Computed values

At the MACE-MPA-0 (machine-learned potential) level, cubic perovskite barium metagermanate [No. 221] (C2/m starting geometry) shows an E_form of -2.20 eV per atom.

According to DFT-LDA, PbSn2SSe2 [P3m1] has an E_form of -0.49 eV per atom.